{"formula": "HfO4Si", "sg": "P63mc, hexagonal", "expt.": "HfO4Si (hafnon, I41/amd): density 6.97 g/cm³ (calculated from X-ray cell, synthetic)", "xc": "DFT-HSE06", "density [g/cm3]": 3.265, "average nearest-neighbour interatomic distance [Å]": 1.670, "lattice constant a [Å]": 5.800, "cell parameter along the c axis [Å]": 9.448, "⟨d⟩ from the Hf site to its 4 NNs [Å]": 1.931}
{"formula": "Au2Cu2Sn", "sg": "I4mm, tetragonal", "xc": "DFT-HSE06", "remark": "without LO-TO splitting", "ω_max(Γ) [cm-1]": 152}